Compound	Symmetry	Case	Method	Remark	Result
Rh	Fm-3m	jump of one solute Ti atom into a neighboring Rh vacancy, 2.69 Å jump with fractional vector 0, 0.5, 0.5	RPBE	not checked against measurements	saddle-point energy relative to the initial state 1.03 eV
gaseous GaMe2Br⁺	-	doublet, cation of: bromodimethylgallium	ωB97X-D3(BJ)	-	stockholder (Hirshfeld) charge on Ga 0.64 e; Hirshfeld charge q of the least positively charged methyl ligand 0.08 e; most positive Hirshfeld partial charge among the CH3 ligands 0.27 e; stockholder (Hirshfeld) charge on Br 0.01 e; Hirshfeld ρs(Ga) 0.13; lowest integrated Hirshfeld spin density on a single CH3 ligand 0.10
amorphous ternary oxide containing gallium and zinc in a mole ratio of 1 to 2	-	Zn atom (neighbours O at 1.87, 1.93, 2.04 and 2.14 Å; nearest metal Ga at 2.83 Å; 2.54 Å from the defect) at an O vacancy (charge +2; the missing O was bonded to 1 Ga and 2 Zn; nearest metals Zn at 2.1 Å, Ga at 2.5 Å, Zn at 2.5 Å, Ga at 2.6 Å and Ga at 3.7 Å)	LAK on r2SCAN geometries	such values missed their lab check; a learned potential made the glass	QCC C_Q for Zn-67 28.5 MHz; quadrupolar asymmetry 0.81
freestanding ZrO2 membrane with (101) faces and 8 cation layers, derived from the polar oIII polymorph (Pca2_1)	-	polar axis c, with 1 × (F⁻ added on the positive face and H⁺ added on the negative face) per 37 Å² cell	r2SCAN+rVV10	not checked against measurements; sensitive to the arrangement of H; the k-mesh can miss a band edge	electron affinity from the bulk CBM at the positive polar surface 2.47 eV; bulk-referenced electron affinity (negative polarization face) 1.81 eV
gas-phase dissociation GeH3(OtBu)⁺ → GeH2(OtBu)⁺ + H	-	-	ωB97M-V//ωB97X-D3(BJ)	not checked against measurements	dissociation energy D_0 1.36 eV
gaseous NO2	-	name: nitrogen dioxide	ωB97M-V without VV10//ωB97X-D3(BJ)	not checked against measurements	isotropic static electronic polarizability 2.78 Å3
NiF2(110)	-	reaction Ni* + 2 F* + 2 CH4(g) → Ni vacancy + Ni(CH3)2(g) + 2 HF(g) at a top Ni atom (originally bonded to 5 F), 1.20 nm² cell	ωB97M-V//r2SCAN+rVV10	r2SCAN+rVV10 missed its lab check on which materials etch; another spin state is close in energy	overall reaction energy, normalized per atom removed 8.34 eV
Nb2N	P-31m	Ni migration by the vacancy mechanism, on Nb's site, paired with a vacancy of Nb	optB86b-vdW on r2SCAN geometries	not checked against measurements; activation energies built on it missed their lab check	in-plane migration barrier, (001) plane 2.87 eV; Em (3D), upper bound 2.93 eV; highest transition-state energy among the impurity hops, referenced to the ground-state impurity–vacancy complex 1.43 eV
dimer-reconstructed Si(100)-(2×1) surface with each dimer atom capped by one Cl	-	etch step (*Ge)SiCl3 → *GeCl + SiCl2(g) (SiCl2 leaving; once the site has reacted with 2 Cl2; Ge in place of two of the site's Si neighbours), 1.18 nm² cell	HSE06-D3(BJ)//r2SCAN+rVV10	not checked against measurements; includes the strain of a crowded layer	reaction energy to the adsorbed products, before desorption 1.03 eV
AlN	-	Ru_i migration, path: the lowest for long-range travel within one plane, charge +2	r2SCAN	a rival form or path lies close; not checked against measurements	lowest principal value of the migration dipole tensor, P_saddle − ⟨P_ground⟩ with the ground state averaged over its orientations (positive when it dilates the lattice) 1.6 eV; intermediate principal value of the saddle-point elastic dipole tensor relative to the orientation-averaged ground state (positive = expansive) 5.8 eV; largest principal value of the saddle-point elastic dipole tensor relative to the orientationally averaged ground-state dipole tensor (positive for lattice expansion) 17.1 eV
a-InGaZnO (In:Ga:Zn = 2:1:2)	-	Zn atom (bonded to 4 O; 3.27 Å from the defect) at an O vacancy holding one H (charge -1; as H on metal; the missing O was bonded to 1 In, 1 Ga and 1 Zn; nearest metals Ga at 1.8 Å, Zn at 2.0 Å, In at 2.5 Å, Zn at 3.0 Å and Zn at 3.3 Å)	LAK on r2SCAN geometries	such values missed their lab check; a learned potential made the glass; it may ionize in a larger cell; metals trap two of the electrons, and in HSE06 such forms are almost never as stable as charge +1; includes a lasting rearrangement of the glass	QCC C_Q for Zn-67 12.7 MHz
2×1-reconstructed clean Ge(001)	-	reaction SiH4(g) → SiH3* + H* (dissociative adsorption) at neighbouring atoms of two dimers in one row (bare Ge and bare Ge), 2.56 nm² cell	r2SCAN+rVV10	this method missed its lab check on barriers; a lower path may exist	Ea from the adsorbed state 0.61 eV; ETS − E(separated reactants) 0.24 eV; reverse barrier 1.56 eV; overall kinetic barrier (largest cumulative energy climb between any state and a later one) 0.61 eV
gaseous As(NH2)2	-	name: diamidoarsenic	B2GP-PLYP-D3(BJ)//ωB97X-D3(BJ)	not checked against measurements	VIE 6.94 eV; adiabatic IE 6.31 eV; EA_adiab 0.57 eV; E(neutral) − E(anion) at the anion's equilibrium geometry 0.88 eV
WSi2	#139	(110)-plane stacking fault, with a shift of 1/4[1-11], under 3% tensile strain along the plane's normal, counting the work against that constant stress	r2SCAN	this method missed its lab check	planar fault energy 572 mJ/m²
abstraction transition state of AlH(CH3)2(g) + Cl(g) → AlH(CH2)(CH3)(g) + HCl(g)	-	doublet path	ωB97X-D3(BJ)	-	interatomic distance R(C-H) of the cleaving bond 1.83 angstrom; Mayer bond index of the breaking C···H bond 0.17; length of the forming Cl–H bond 1.35 angstrom; Mayer bond index for the forming Cl-H bond 0.78
gaseous Sr(thd)2	-	thd: 2,2,6,6-tetramethyl-3,5-heptanedionato	PBE0-D3(BJ)	-	Sr-O internuclear separation (center-ligand) 2.367 angstrom; IAO net atomic charge on the central strontium atom 1.85 e; QTAIM atomic charge q(Sr) at the central atom 1.71 e